DFT results

Formula	Symmetry	System	Theory	Remark	Result
BN	F4̄3m, No. 216	Fe_B, charge -1, spin 2, about D2d symmetry, nucleus: B with 4 N at 1.51 to 1.59 Å, 2.59 Å from the atom with the most spin, mean of 4 alike	r2SCAN on HSE06 geometries	-	¹¹B quadrupolar coupling constant CQ -0.55 MHz; net unpaired spin inside the atomic Voronoi polyhedron 0.016 electrons
CO adsorbed on Ru/Si-terminated CsCl-type RuSi(110) precovered with 8.2 SiCl per nm²	-	surface cell area 0.97 nm²	r2SCAN+rVV10//rev-vdW-DF2	the same calculation in rev-vdW-DF2 missed its lab check on clean surfaces; the layer rearranges into a lower form than its reference; the search may have missed a lower arrangement of the layer; the layer is metastable	energy of adsorption (negative = exothermic) -0.99 eV; change in E_ads with respect to the pristine surface (positive = less strongly bound) 0.89 eV